DFT results

According to r2SCAN+rVV10, the clean Cu(100) surface after uptake of 7.9 Br atoms/nm² (1.01 nm² cell) (remark: from a provisional projection) has an ICOHP_avg,before of retained Cu–Cu back bonds for surface Cu that ends up bonded to 2 added Br of -0.91 eV and a post-modification mean ICOHP of surviving Cu-Cu back bonds at surface Cu bonded to 2 added Br of -0.83 eV.